{"formula": "(-111)-oriented monoclinic ZrO2 after surface hydroxylation (4.5 × 10¹⁴ OH/cm² in bridging sites)", "case": "Hf atom (in C10H10ClHf; bonded to Cl and 10 C, and to O of the surface) of reacted HfCp2Cl2 (split into C10H10ClHf (on O) and Cl (on Zr)), surface coverage 0.75 nm⁻²", "xc": "HSE06 ΔSCF on r2SCAN+rVV10 geometries", "remark": "its lab check passed, but had no case like this; its calibration, in a metal, may not carry over; other products may be lower; less sure for a transition metal in a compound", "core-level Hf 4f7/2 binding energy (from the vacuum level of the adsorbate-free surface, calibrated to one measured line) [eV]": 21.47}
{"formula": "N dangling bond (backed by two Si) with added F near the interface of Si3N4 on the polar faces of Al0.25Ga0.75N", "case": "1.8 Å into amorphous Si3N4 from interface 2 (N face, (000-1), of Al0.25Ga0.75N)", "xc": "HSE06 hybrid DFT", "remark": "one site in one model; the site was built around H, so may be tight; a lower structure may be missing; the passivant doesn't stay bonded at the defect; the defect moves or rebonds away from this site; not checked against measurements", "passivation reaction energy (negative if exothermic) exchanging atoms with F2 molecules (Fermi level at mid-gap of Al0.25Ga0.75N) [eV]": -1.50, "passivation reaction energy (negative if exothermic) from HF, releasing 1/2 H2 (Fermi level at mid-gap of Al0.25Ga0.75N) [eV]": 1.40}
{"formula": "Ir(111)-(2×2)-O (θ = 1/4, fcc sites)", "case": "O atom (bonded to S) of intact adsorbed SOCl2, surface coverage 0.98 nm⁻²", "xc": "r2SCAN ΔSCF on r2SCAN+rVV10 geometries", "remark": "not checked against measurements; at best metastable, as a reacted form is lower", "core-level O 1s binding-energy shift (relative to O bonded to S in gaseous SOCl2, after adding the adsorbate-free surface's work function) [eV]": -2.65, "initial-state part of the O 1s shift (relative to O bonded to S in gaseous SOCl2, after adding the adsorbate-free surface's work function) [eV]": -0.02, "final-state (screening) part of the O 1s shift (relative to O bonded to S in gaseous SOCl2, after adding the adsorbate-free surface's work function) [eV]": -2.63}
{"formula": "(101) surface of α-cristobalite SiO2 with a single-silanol density of 4.9 nm⁻²", "case": "etch step (*O)SiF(CH3)2 + HF(g) + H2O(g) → *OH + H2O(g) + SiF2(CH3)2(g) (HF breaking the last Si-O back bond, with H2O as the proton's relay), cell area 1.63 nm²", "xc": "HSE06-D3(BJ)//r2SCAN+rVV10", "remark": "r2SCAN+rVV10 missed its lab check on barriers", "activation barrier (from the adsorbed state) [eV]": 0.98, "transition-state energy (relative to the separated reactants) [eV]": -0.34, "reverse barrier (from the adsorbed products) [eV]": 0.84, "overall barrier (largest rise from any state to a later one, desorption included) [eV]": 1.40}
{"formula": "Si0.5Ge0.5(100)-(2×1), with one H on each dimer atom", "case": "etch step H(g) → H (on its neighbour Ge), with the surface's Ge-Ge parted (the first reaction of H• near the Si-Ge back bond of (*Ge)(*Si)SiH2; once the site has reacted with 1 H2), near the site: one Ge atom starts bonded to Si at 2.39, Ge at 2.43, Ge at 2.44, Ge at 2.45 Å, 1.22 nm² cell", "xc": "r2SCAN+rVV10", "remark": "one random arrangement of the alloy", "zero-point correction to the reaction energy (from the separated reactants to the product) [eV]": 0.18}
{"formula": "gas-phase dissociation Ti(NCO)(NMe2)3⁻ → Ti(NMe2)3 + NCO⁻", "xc": "ωB97M-V//ωB97X-D3(BJ)", "remark": "not checked against measurements", "dissociation energy at 0 K [eV]": 2.34}
{"formula": "amorphous indium-gallium oxide (2:1 In:Ga)", "case": "In atom (bonded to 5 O; 2.89 Å from the defect) at an O vacancy (charge +2; the missing O was bonded to 2 In and 1 Ga; nearest metals In at 2.0 Å, In at 2.1 Å, Ga at 2.4 Å, In at 2.9 Å and Ga at 3.4 Å)", "xc": "r2SCAN meta-GGA", "remark": "not checked against measurements; a learned potential made the glass; includes a lasting rearrangement of the glass; without the cell's charged background, about 0.2 eV higher per unit of positive charge; with the core hole its sign may differ", "initial-state In 1s binding-energy shift (relative to its element's mean in the defect-free film) [eV]": -0.21, "initial-state In 1s binding-energy shift (relative to the same atom without the defect) [eV]": -0.29}
{"formula": "NiAl", "sg": "Pm-3m", "case": "Si-O pair (Si on Al's site and O off-centre on a vacant Ni site), CsCl type structure, 108-site supercell, 4.56 Å apart, on lattice sites 4.75 Å apart, sharing no host neighbours, O beside 4 Al and 1 Ni", "xc": "PBEsol on rescaled r2SCAN geometries", "remark": "not checked against measurements; may include binding to the vacancy beside O", "binding energy (positive if they attract) [eV]": 0.031}